| crystal | symmetry | method | compression modulus [GPa] | measured |
|---|---|---|---|---|
| Y2Al3In3N8 | R-3m | PET-OMAD-S+D3(BJ) (machine-learned potential) | 199 | - |
| Ag2CuSn | P21/m | PET-OMAD-S (machine-learned potential) | 100 | - |
| W6C5 | C2/m | PET-OMat-S (machine-learned potential) | 349 | - |
| SrCa4La3 | Im-3m | DFT-PBE | 24 | - |
| CdHgZn2S4 | P3m1 | PET-OMat-S (machine-learned potential) | 58 | - |
| Hf2ZrSnSi4O16 | P-4m2 | DFT-PBEsol | 222 | - |
| La2OSeS | Pmn21 | SevenNet-l3i5 (machine-learned potential) | 60 | - |
| Al3GaSb2Bi2 | C2 | PET-OMat-S+D3(BJ) (machine-learned potential) | 47 | - |
| ordered Si0.5Sn0.375Ge0.125 | Pm | DFT-PBEsol | 59 | - |
| In2Ga6P6AsSb | Cm | MACE-MPA-0 (machine-learned potential) | 68 | - |
| HfZrTi3MoN6 | Cm | PET-OMat-S (machine-learned potential) | 255 | - |
| SnGe | P63mc | DFT-PBE | 46 | - |
| In2Al3P2As3 | R3m | PET-OMAD-S (machine-learned potential) | 67 | - |
| NbIn3N4 | Pm-3m | DFT-PBEsol | 195 | - |
| SnSi3CGe3 | Amm2 | MACE-MPA-0 (machine-learned potential) | 68 | - |
| copper | Fm-3m | DFT-PBEsol | 165 | bulk modulus = 140 GPa (fcc) |
| LaAc3 | Pm-3m | PET-OMat-S (machine-learned potential) | 23 | - |
| B2 AlCo | Pm-3m | r2SCAN+rVV10 | 203 | bulk modulus = 162 GPa (CsCl type) |
| Cd3HgTe4 | P-43m | PET-OMAD-S (machine-learned potential) | 40 | - |
| ordered In0.75Ga0.25N | P-43m | DFT-r2SCAN | 152 | - |
| DyLuZn17 | R3m | PET-OMat-S (machine-learned potential) | 79 | - |
| V3Mn3Sn2 | P-6m2 | PET-OMat-S (machine-learned potential) | 105 | - |
| HgInGaTe4 | I-4 | DFT-PBEsol | 30 | - |
| MgCd2ZnS2O2 | Amm2 | MACE-MPA-0 (machine-learned potential) | 71 | - |
| GaAlAsP | I212121 | DFT-PBE | 72 | - |
| Li2CdSiO4 | Pmn21 | MACE-MPA-0 (machine-learned potential) | 79 | - |
| AuGaGeTeSe3 | P1 | MACE-MPA-0 (machine-learned potential) | 29 | - |
| GdScSi2 | Amm2 | PET-OMat-S (machine-learned potential) | 88 | - |
| Hf2SSe2Te | P3m1 | PBE+D3(BJ) | 35 | - |
| Pd2TeSe3 | P21 | MACE-MPA-0 (machine-learned potential) | 62 | - |
| Ga3AsP2O12 | C2 | DFT-PBEsol | 36 | - |
| NbW3 | P4/mmm | MACE-MPA-0 (machine-learned potential) | 329 | - |